Ni3AlZn2Ga in C2/m | BLYP (remark: doubtful: it includes the strain energy of another functional's geometry) | energy of mixing ΔE$_{mix}$ (reference states: Ni$_{3}$Zn$_{3}$Ga and Ni$_{3}$Al$_{3}$Ga, both in space group R-3m): -3.432 meV per atom